First-principles data

At the PBEsol level, Pb2SnSTeSe (Imm2) (remark: doubtful: it relaxed to a cell whose proportions differ from the given one's by over 8%) shows a theoretical band gap of 0.00 eV.
According to r2SCAN, InGaSe₂ (#140) (lattice fixed to that of InGaTe₂) (remark: doubtful) has a lowest optical phonon at the zone centre (negative if imaginary) of -48.63 cm⁻¹.
At the PBEsol level, GdAgGa2Al (I-4m2) shows a lowest optical phonon at the zone centre (negative if imaginary) of 68.97 cm⁻¹.
At the MVS level, Rb₂NaInI₄ (#10) (remark: doubtful) shows a hole mass (harmonic mean over directions) of 1.229 m_e.
According to MACE-MPA-0 (machine-learned potential), Pt₂PdAl (#69) has a volume of 15.1 Å³ per atom.
At the PBEsol level, Y₂CoPtB (#123) (-1.5% (110) biaxial strain) shows a density of states within about 0.2 eV of the Fermi level of 0.599 states/eV per atom, an energy relative to the unstrained cell of 5.312 meV/atom and a mean in-plane stress, positive in tension of -3.327 GPa.
At the r2SCAN+rVV10 level, SnVTe₄ (#187) shows a lowest optical phonon at the zone centre (negative if imaginary) of 11.15 cm⁻¹.
According to AM05, TiTe (P-6m2) has a density of states within about 0.2 eV of the Fermi level of 0.333 states/eV per atom and a mean Fermi velocity of 1.941 10⁵ m/s.
According to r2SCANh, Mg₄Zn₄S₅Se₃ (#156) has a theoretical band gap of 2.89 eV.
According to PET-OMAD-S (machine-learned potential), ZrAg₂ (#139) (lattice fixed to that of YAg₂) has a lowest optical phonon at the zone centre (negative if imaginary) of 105.8 cm⁻¹.
According to EAM (force field), Zr₃TiAg₂Cu₂ (#107) has a shear modulus (Hill average) of 31.29 GPa, a Young's modulus (Hill average) of 85.51 GPa, a highest zone-centre vibration of the computed cell of 229.1 cm⁻¹, an energy of mixing from Ti2AgCu and Zr2AgCu in the P4mm structure of -16.24 meV/atom, a Poisson's ratio (Hill average) of 0.366 and a longitudinal speed of sound in a polycrystal of 4.401 km/s.
At the TASK level, ZnCdAl₂Br₈ (#1) (lattice fixed to that of ZnCdAl₂Cl₈) shows a theoretical band gap of 4.30 eV.
According to PET-OMat-S (machine-learned potential), IrNi₂InB (#123) has an elastic constant C44 of 31.89 GPa, a Poisson's ratio (Hill average) of 0.358, a longitudinal speed of sound in a polycrystal of 4.874 km/s, a transverse speed of sound in a polycrystal of 2.289 km/s and an elastic Debye temperature of 326.9 K.
At the r2SCAN level, AlTaO₄ (#109) shows a highest zone-centre vibration of the computed cell of 891.1 cm⁻¹.
According to r2SCAN-L, Sn3Se4Te2 (P-3m1) (-0.8% uniaxial strain along [11-20]) has a density of states within about 0.2 eV of the Fermi level of 0.168 states/eV per atom.
According to vdW-DF3-opt2, Li₅Pd (#189) has a theoretical band gap of 0.00 eV.
According to LDA, RuPd₂PtGe₂ (#115) has a density of states within about 0.4 eV of the Fermi level of 0.724 states/eV per atom.
At the PBEsol level, cubic perovskite BaNbO₃ (P = 15 GPa) shows a Poisson's ratio (Hill average) of 0.303, a longitudinal speed of sound in a polycrystal of 7.463 km/s, a transverse speed of sound in a polycrystal of 3.967 km/s and an elastic Debye temperature of 566.1 K.
According to MACE-MPA-0 (machine-learned potential), MnFeIrSn (#47) has a bulk modulus of 159 GPa.
According to AM05, Hf2Si (I4/mcm) (+2% uniaxial strain along [110], other dimensions held) has a density of states within about 0.2 eV of the Fermi level of 0.400 states/eV per atom, an energy relative to the unstrained cell of 6.012 meV/atom and a uniaxial stress, positive in tension of 5.272 GPa.
According to LDA, Sr₂P₂O₇ (#12) (remark: doubtful: it includes the strain energy of another functional's geometry) has a formation energy of -3.09 eV per atom.
At the HSE06 level, TiNb₂Mo₃ (#35) (+1.2% (100) biaxial strain) shows a density of states within about 0.2 eV of the Fermi level of 0.791 states/eV per atom, an energy relative to the unstrained cell of 5.334 meV/atom and a mean in-plane stress, positive in tension of 4.400 GPa.
At the HSE12 level, NiAs-type MgSe shows a theoretical band gap of 3.64 eV. As measured, MgSe (zinc blende, F-43m) has a band gap of 4.05 eV (300 K).
At the PBEsol on HSE06 bands + SOC level, TiAuGa (#216) shows an electron mobility at 300 K (mean over directions) of 212.3 cm²/(V s), an electron mobility at 300 K (in the strained plane, on average) of 212.3 cm²/(V s), an electron mobility at 300 K (normal to the strained plane) of 212.3 cm²/(V s), a hole mobility at 300 K (mean over directions) of 34.32 cm²/(V s), a hole mobility at 300 K (in the strained plane, on average) of 34.32 cm²/(V s) and a hole mobility at 300 K (normal to the strained plane) of 34.32 cm²/(V s).